r2SCAN run on LaNi₂Al₃ [P6/mmm, #191], neutral nickel on the aluminum site (Ni_Al), 36 atoms per supercell finished: mean radial shift ⟨Δr⟩ of the defect's first neighbours (negative if inward) = -0.045 Å, largest displacement of a host atom = 0.098 Å